DFT results

compound & system & functional & remark & solution energy (taking up α-cristobalite and giving off monoclinic HfO2) [eV per Si] \\
\hline
a free-standing (101) film of 6 cation layers cut from tetragonal (P42/nmc) Hf0.5Zr0.5O2 & indexed on a 3.6 × 3.6 × 5.2 Å cell, Hf and Zr in alternate planes, with 2 H2O taken up on each face, doped with 1 Si for Hf per 45 Å² cell, dopants in the middle layers & PBEsol on r2SCAN+rVV10 geometries & not checked against measurements & 0.765 \\